crystal & space group & theory & result & experimental value \\
\hline
K2LiInF6 & Fm-3m & r²SCAN & rigidity modulus 25.9 GPa; Young modulus 66 GPa & - \\
AgVO3 (silver metavanadate) & C2/c, monoclinic & r²SCAN & mass density 4.55 g cm⁻³; decomposition energy ΔE_d (compound minus competing phases) 65 meV per atom; cohesion energy 5.00 eV per atom & AgVO3 (orthorhombic): density 5200 kg/m³ \\